Computed values

At the transition-state theory on optB88-vdW//r²SCAN+rVV10 (no better than guessing on published processes) level, the initial uptake of GeCl4 with no inhibitor on adsorbate-free Si(100) with dimers buckled in a p(2×2) pattern relative to a-SiO₂ (OH coverage 4.1 nm⁻²) (precursor pressure at the surface 10 Pa) (remark: r2SCAN+rVV10 missed its lab check on sticking probabilities; first steps on ideal surfaces, not a film's selectivity; one patch of a glass that a learned potential made; the reference surface relaxed to a lower form; the slab has a lower form; this approach missed its lab check on selectivity; uptake on SiO2 may be too high; uptake on bare Si may be too low) shows a Δlog₁₀(uptake rate) at 400 °C (bare Si minus SiO₂) of 6.3, a Δlog₁₀(uptake rate) at 500 °C (bare Si minus SiO₂) of 5.7 and a Δlog₁₀(uptake rate) at 600 °C (bare Si minus SiO₂) of 5.2.